First-principles data

Crystal & Space group & Theory & Result \\
\hline
Nd3AgSiS7 & P63 & r2SCAN & E_form -1.77 eV/atom \\
MgCdSe2 & I-42d & r2SCAN+rVV10 & average volume per atom 27.1 Å^3/atom \\